Calculated properties

According to r2SCAN, WMnB in Pnma has a nearest-neighbour Mn–B distance of 2.14 Å and a nearest-neighbour W–B distance of 2.35 Å.
At the HSE06 level, Ag2NiI4 in Fmm2 shows a calculated band-gap energy of 1.93 eV.
According to r2SCAN, Ir5Hf4Mg in P4/mmm has an E_form of -0.92 eV/atom.
According to r2SCAN, Ca2Pt4Al3 in Cmce has an energy width ΔE of the hyperbolic window of 0.00 eV and an interband ε_2 averaged over 800–2500 nm of 50.
According to r2SCAN+rVV10 shifted to the HSE06 gap, H4N2SO2 in Fdd2 has a direct absorption onset at α = 1 μm⁻¹ of 7.98 eV, a calculated E_onset − E_g of 0.70 eV, a direct absorption onset at α = 10 μm⁻¹ of 8.94 eV, a direct contribution to the absorption coefficient at 589 nm of 0.00 per μm and a limiting efficiency of a 0.5-micrometre-thick solar cell based on the direct absorption spectrum of 0.0 %.
At the HSE06 level, ScLiBr4 in P2/m shows a calculated lowest direct bandgap of 3.63 eV, a calculated band gap including spin-orbit coupling of 3.46 eV and a calculated direct gap E_g,dir with spin-orbit coupling included of 3.46 eV.
According to r2SCAN, Al3RuHf3Si2 in P-62m has a m(Hf) of 0.05 μB.
According to r2SCAN, Cu2AgZn in Cmcm has an E_form of 0.01 eV/atom.
According to r2SCAN shifted to the HSE06 gap, Sn2Pt2VSc in Pmn21 has a calculated E_onset − E_g of 0.22 eV, a direct absorption onset at α = 10 μm⁻¹ of 0.66 eV, a direct contribution to the absorption coefficient at 589 nm of 46 per μm and a limiting efficiency of a 0.5-micrometre-thick solar cell based on the direct absorption spectrum of 1.1 %.
According to r2SCAN+rVV10, LaSr2Te3 in P-3m1 has an occupied Te 5p band center relative to the Fermi level of -3.64 eV.
At the r2SCAN+rVV10 level, CoPd3Se8 in C2/m shows a V/N of 19.4 Å³/atom.
At the r2SCAN level, Nb2CoRu5B2 in P4/mbm shows an electronic DOS at the Fermi energy of 0.49 per eV per atom.